Calculated properties

Formula, Symmetry, System, Functional, Remark, Result
ZnGeN2, P21/c, "(010) surface, 6.4 Å film", PBEsol, -, mean distance to the nearest neighbour 1.840 Å; distance between the film's outermost nuclei 4.889 Å; shortest distance between two atoms 1.745 Å
orthorhombic PtPb4, Ccce, "(001) facet, 13.4 Å thick layer", PBEsol, -, mean distance to the nearest neighbour 2.793 Å; distance between the film's outermost nuclei 12.15 Å; shortest distance between two atoms 2.697 Å
Cr3CoS4Br4, Amm2, "sheet, 2 layers", rev-vdW-DF2, -, mean distance to the nearest neighbour 2.369 Å; height between the outermost atoms 13.59 Å; mean spacing of the layers 7.988 Å
monoclinic In2GaAl3P3As3, Cm, "(010) facet, 6.1 Å thick layer", r2SCAN, -, mean distance to the nearest neighbour 2.393 Å; distance between the film's outermost nuclei 4.498 Å; shortest distance between two atoms 2.313 Å
trigonal ScInAlN3, P3m1, "(11-20) facet, 6.2 Å thick layer", PBEsol, -, mean distance to the nearest neighbour 2.011 Å; distance between the film's outermost nuclei 4.876 Å; shortest distance between two atoms 1.901 Å
trigonal ordered GaTe0.5Se0.5, P-3m1, "2D sheet, 3-layer", PBE+D3(BJ), -, mean distance to the nearest neighbour 2.517 Å; height between the outermost atoms 21.08 Å; mean spacing of the layers 8.024 Å
CuSc, Cmcm, "(010) surface, 19.8 Å film", PBEsol, -, mean distance to the nearest neighbour 2.646 Å; distance between the film's outermost nuclei 17.46 Å; shortest distance between two atoms 2.610 Å
tetragonal Co2GaSn, P4/mmm, "(110) facet, 8.6 Å thick layer", PBE, -, mean distance to the nearest neighbour 2.525 Å; distance between the film's outermost nuclei 7.127 Å; shortest distance between two atoms 2.452 Å
tetragonal NiCuAl, I4mm, "(110) facet, 8.2 Å thick layer", PBEsol, -, mean distance to the nearest neighbour 2.412 Å; distance between the film's outermost nuclei 6.398 Å; shortest distance between two atoms 2.343 Å
monoclinic ScNbS4, P2/m, "2D sheet, 1-layer-thick film", PBE+D3(BJ), -, mean distance to the nearest neighbour 2.464 Å; height between the outermost atoms 2.917 Å; lattice constant a 3.499 Å; lattice constant b 6.147 Å
rhombohedral MgPbO3, R3c, "(11-20) facet, 8.1 Å thick layer", PBEsol, -, mean distance to the nearest neighbour 2.058 Å; distance between the film's outermost nuclei 7.089 Å; shortest distance between two atoms 1.999 Å
trigonal ordered InP0.5Sb0.5, P3m1, "(11-20) facet, 4.4 Å thick layer", PBE, -, mean distance to the nearest neighbour 2.590 Å; distance between the film's outermost nuclei 3.205 Å; shortest distance between two atoms 2.514 Å
NiFe, -, "(101) surface slab, thickness of about 10 Å, with substitution of the outermost Fe by Mn", PBEsol, -, mean distance to the nearest neighbour 2.443 Å; height between the outermost atoms 8.313 Å
rhombohedral TiCrC2, R-3m, "(11-20) facet, 5.9 Å thick layer", PBEsol, doubtful, mean distance to the nearest neighbour 1.946 Å; distance between the film's outermost nuclei 4.496 Å; shortest distance between two atoms 1.858 Å
BAlN2, -, "(11-20) surface slab, around 9 Å in thickness, indices relative to the ordered structure's axes, outermost Al exchanged for In", PBEsol, -, mean distance to the nearest neighbour 1.615 Å; height between the outermost atoms 7.885 Å; distance from a replaced site to the nearest atom of the rest of the film 2.088 Å
ordered Sb2Te2.5S0.5, -, 2D sheet, PBE, -, mean distance to the nearest neighbour 2.829 Å; height between the outermost atoms 6.414 Å; lattice constant a 8.443 Å; lattice constant b 10.82 Å; mean distance from Te to its 3 nearest neighbours 3.037 Å; mean distance from S to its 3 nearest neighbours 2.700 Å